First-principles data

We ran GGA-PBEsol on Ca2 Na1 P2 Rb1 in P4mm (remark: doubtful) and found that its mean electron effective mass is 0.28 electron masses.

We ran GGA-PBEsol on Ba1 Mg1 N12 in F222 and found that its mean electron effective mass is 0.78 electron masses.

When Cl3 Cs2 I1 Sn1 in I4mm is calculated with WC, the mean electron effective mass is 0.27 electron masses.

We ran r²SCAN on Al1 Ga1 In3 P5 in Cm and found that its mean electron effective mass is 0.13 electron masses.

When MgSeO4 in I-4 is calculated with GGA-PBEsol, the mean electron effective mass is 0.71 electron masses.

When LaZrTaO6 in P-31c is calculated with GGA-PBEsol, the mean electron effective mass is 1.75 electron masses.

When Ca1 Mg1 S2 in P4/mmm is calculated with GGA-PBEsol, the mean electron effective mass is 0.34 electron masses.

When Ga1 I4 In3 Se4 in P1 is calculated with HSE06+D3(BJ), the mean electron effective mass is 0.21 electron masses.

We ran GGA-PBEsol on Se4 Sn1 Zn3 in R3m and found that its mean electron effective mass is 0.56 electron masses.

We ran PBEsol+D3(BJ) on Ag2 Br2 Hg1 I2 in P1 and found that its mean electron effective mass is 0.23 electron masses.

We ran MS2 on As1 H1 Na2 in I4mm and found that its mean electron effective mass is 0.21 electron masses.

We ran HSE on Bi1 Sb1 Sn1 Te4 in R3m and found that its mean electron effective mass is 0.14 electron masses.

We ran GGA-PBEsol on GaVO4 in C2/m (remark: doubtful) and found that its mean electron effective mass is 1.71 electron masses.

When Be2 S4 Te1 Zn3 in R3m is calculated with GGA-PBEsol, the mean electron effective mass is 0.21 electron masses.

We ran GGA-PBEsol on scandium niobate in C2/m and found that its mean electron effective mass is 0.99 electron masses.

We ran LDA on Ge1 Na1 P1 in P3m1 and found that its mean electron effective mass is 0.24 electron masses.

When Cs1 Sc1 Te2 in R3m is calculated with GGA-PBEsol, the mean electron effective mass is 0.58 electron masses.

We ran GGA-PBEsol on Ga1 La1 O1 Se2 in Pbcm and found that its mean electron effective mass is 0.62 electron masses.

We ran r²SCAN on Br2 I1 Na1 in P6$_3$/mmc and found that its mean electron effective mass is 0.44 electron masses.

When Ba1 Cd1 O8 W2 in I$\bar{4}$m2 is calculated with GGA-PBEsol, the mean electron effective mass is 0.96 electron masses.

When Mg2HgZn3Se6 in P3m1 is calculated with r²SCAN, the mean electron effective mass is 0.13 electron masses.

We ran LDA on Cd1 Cu2 S2 Si1 Te2 in C2 and found that its mean electron effective mass is 0.11 electron masses.

When Fr1 Na2 O4 Ta1 in I$\bar{4}$2m is calculated with mBJ, the mean electron effective mass is 0.57 electron masses.

We ran r²SCAN+SOC on Ba1 In2 Se1 Te3 in C2 and found that its mean electron effective mass is 0.30 electron masses.